Simulation summary

Within ωB97M-V//ωB97X-D3(BJ), gaseous PCl2(hmds) (name: (bis(trimethylsilyl)amino)dichlorophosphine) is found to have a Cl 3p share of the orbital emptied by vertical ionization of 34 %, a P 3p share of the orbital emptied by vertical ionization of 31 %, a P 3s share of the orbital emptied by vertical ionization of 17 %, a N 2p share of the orbital emptied by vertical ionization of 9 % and a root-mean-square radius of the orbital emptied by vertical ionization of 2.0 Å.